Compound	System	Method	Result
gaseous LaH3⁻	doublet, anion of: lanthanum trihydride	ωB97X-D3(BJ)	La–H distance (center to ligand) 2.214 Å; hydrogen–lanthanum–hydrogen angle 110 degrees
gaseous LaH(vinyl)2⁻	doublet, anion of: hydridodivinyllanthanum	ωB97X-D3(BJ)	La–H distance (center to ligand) 2.217 Å; La–C distance (center to ligand) 2.501 Å; carbon–lanthanum–carbon angle 107 degrees; angle subtended at La by C and H 110 degrees